DFT results

formula & space group & case & method & remark & result \\
\hline
CsRbWF$_6$ & P3m1 & - & PET-MAD-S 1.6 (machine-learned potential) & - & lowest zone-center optical phonon frequency (negative if imaginary) 51.11 cm⁻¹ \\
Ag$_4$SiGeTe$_6$ & Cm & - & r2SCAN meta-GGA & - & lowest zone-center optical phonon frequency (negative if imaginary) 23.53 cm⁻¹ \\
NaAcSbH & P-6m2 & uniaxial [0001] strain of -1% & rVV10 & - & lowest zone-center optical phonon frequency (negative if imaginary) 68.90 cm⁻¹ \\
KLi$_2$BN$_2$ & I4/mmm & - & DFT (PBEsol) & - & lowest zone-center optical phonon frequency (negative if imaginary) 94.67 cm⁻¹; one-third of the trace of the high-frequency dielectric tensor 3.576; lattice thermal conductivity at room temperature, averaged over x, y and z 4.238 W/m-K; κ$_L$ perpendicular to c at room temperature 4.875 W/m-K; isotopically pure lattice thermal conductivity κ$_{pure}$ at room temperature, averaged over x, y and z 4.271 W/m-K; directionally averaged long-wavelength refractive index 1.891 \\
Ti$_2$SnC & R3m & with the lattice vectors of Ti$_2$GaC & DFT (PBEsol) & - & lowest zone-center optical phonon frequency (negative if imaginary) 120.3 cm⁻¹ \\
AuAl$_6$Si$_2$ & P-62m & - & MACE-MPA-0 (machine-learned potential) & - & lowest zone-center optical phonon frequency (negative if imaginary) 43.28 cm⁻¹ \\
NbO & Pm-3m & +3% biaxial strain in the (110) plane & HSE06 hybrid DFT & - & lowest zone-center optical phonon frequency (negative if imaginary) 76.61 cm⁻¹ \\
Ba$_2$SH$_2$ & P-3m1 & - & PET-OMAD-S (machine-learned potential) & - & lowest zone-center optical phonon frequency (negative if imaginary) 69.62 cm⁻¹ \\
MnCu2Al Heusler alloy & Fm-3m & - & HSE06 hybrid DFT & - & lowest zone-center optical phonon frequency (negative if imaginary) 132.4 cm⁻¹ \\
PbZn2SeTe2 & Cm & on the lattice of PbCd2SeTe2 & DFT (PBEsol) & - & lowest zone-center optical phonon frequency (negative if imaginary) 38.29 cm⁻¹ \\
Ti$_2$HfBi & P4/mmm & - & r2SCAN meta-GGA & - & lowest zone-center optical phonon frequency (negative if imaginary) 100.0 cm⁻¹ \\
Cs$_2$PbBr$_4$ & C2/m & (010) plane strained biaxially by -1% & r2SCAN meta-GGA & - & lowest zone-center optical phonon frequency (negative if imaginary) 33.35 cm⁻¹; one-third of the trace of the high-frequency dielectric tensor 3.380; directionally averaged long-wavelength refractive index 1.838 \\
MoCl$_6$ & P-31m & at 0.5 gigapascals & PET-OMAD-S+D3(BJ) (machine-learned potential) & - & lowest zone-center optical phonon frequency (negative if imaginary) 86.26 cm⁻¹ \\
ZrSi$_2$ & Cmcm & uniaxial [100] strain of -1.5% & DFT (PBEsol) & - & lowest zone-center optical phonon frequency (negative if imaginary) 160.9 cm⁻¹ \\
Ba$_2$MgCu & R3m & - & r2SCAN meta-GGA & - & lowest zone-center optical phonon frequency (negative if imaginary) 40.00 cm⁻¹ \\
KRhF$_6$ & R-3 & at 10 gigapascals & PET-OMat-S (machine-learned potential) & - & lowest zone-center optical phonon frequency (negative if imaginary) 136.8 cm⁻¹ \\
NbRu$_5$ & P-62m & - & HSE06 hybrid DFT & - & lowest zone-center optical phonon frequency (negative if imaginary) 157.2 cm⁻¹ \\
MgBeZn$_4$Te$_6$ & P3m1 & - & PET-OMat-S (machine-learned potential) & - & lowest zone-center optical phonon frequency (negative if imaginary) 23.33 cm⁻¹; lattice thermal conductivity at room temperature, averaged over x, y and z 8.378 W/m-K; κ$_L$ perpendicular to c at room temperature 8.694 W/m-K; κ$_L$,c(300 K) 7.745 W/m-K; isotopically pure lattice thermal conductivity κ$_{pure}$ at room temperature, averaged over x, y and z 8.609 W/m-K \\
ilmenite-type MgSiO$_3$ & - & +2.25% [11-20]/[0001] shear strain & rigid-ion Morse (force field) & - & lowest zone-center optical phonon frequency (negative if imaginary) 192.5 cm⁻¹ \\
Ta$_2$AlC & R3m & - & PET-OMat-S (machine-learned potential) & - & lowest zone-center optical phonon frequency (negative if imaginary) 129.5 cm⁻¹ \\
VPbO$_2$ & R-3m & uniaxial [1-100] strain of +2% & DFT (PBEsol) & - & lowest zone-center optical phonon frequency (negative if imaginary) 31.51 cm⁻¹ \\
PdCu$_2$Sn$_4$ & R-3m & - & HSE06 hybrid DFT & - & lowest zone-center optical phonon frequency (negative if imaginary) 56.18 cm⁻¹ \\
MgCu$_2$In & P4/mmm & - & HSE06 hybrid DFT & - & lowest zone-center optical phonon frequency (negative if imaginary) 37.48 cm⁻¹ \\
Sc$_2$InGaO$_6$ & P-3m1 & uniaxially strained by -3% along [0001], zero transverse strain & SG4 & - & lowest zone-center optical phonon frequency (negative if imaginary) 71.78 cm⁻¹ \\
Ra$_2$AuInO$_4$ & P4/mmm & (110) plane strained biaxially by +0.75% & PET-MAD-S 1.6 (machine-learned potential) & - & lowest zone-center optical phonon frequency (negative if imaginary) 44.47 cm⁻¹ \\
Mn$_2$CoAl & F-43m & - & MACE-MPA-0 (machine-learned potential) & - & lowest zone-center optical phonon frequency (negative if imaginary) 165.1 cm⁻¹ \\
CaMg$_2$CdO$_4$ & Cmmm & (001) biaxial strain, ε$_∥$ = +3%, ε$_⊥$ = 0 & r2SCAN meta-GGA & doubtful: two programs disagree under PBEsol & lowest zone-center optical phonon frequency (negative if imaginary) -111.0 cm⁻¹ \\
La$_2$Rh & P-3m1 & - & r2SCAN meta-GGA & - & lowest zone-center optical phonon frequency (negative if imaginary) 64.55 cm⁻¹; phonon-limited basal-plane resistivity at room temperature 68.47 micro-ohm cm; phonon-limited electrical resistivity ρ$_c$ at room temperature 73.64 micro-ohm cm; e-ph coupling constant 1.019; mean free path l$_e$ of conduction electrons at room temperature 2.728 nm \\
KRbAg$_2$ZrTe$_4$ & P2 & - & DFT (PBEsol) & - & lowest zone-center optical phonon frequency (negative if imaginary) 36.37 cm⁻¹ \\
ZrOsSi & P-62m & - & SevenNet-l3i5 (machine-learned potential) & - & lowest zone-center optical phonon frequency (negative if imaginary) 72.22 cm⁻¹ \\
HfNbCu & P4/nmm & - & DFT (PBEsol) & - & lowest zone-center optical phonon frequency (negative if imaginary) 64.36 cm⁻¹ \\
Rb$_2$KTeH & P4/mmm & - & r2SCAN+D3(BJ)-ATM & - & lowest zone-center optical phonon frequency (negative if imaginary) 46.20 cm⁻¹; one-third of the trace of the high-frequency dielectric tensor 3.594; directionally averaged long-wavelength refractive index 1.896; birefringence Δn (n$_e$ − n$_o$) -0.011 \\